DFT results

Q: What does r²SCAN+rVV10 give for the PDMAT precursor on a clean Pt(111) surface (coverage 0.94 × 10¹⁴ cm⁻², molecular state) (remark: partly dissociated, with a bond stretched by over 18%)?
A: The closest bonding distance of adsorbate Ta to surface Pt is 2.67 Å, the closest bonding distance of adsorbate N to surface Pt is 2.11 Å, the largest Δd(Ta-N) on adsorption is 0.429 Å, the largest Δd(C-N) on adsorption is 0.032 Å and the largest Δd(C-H) on adsorption is -0.017 Å.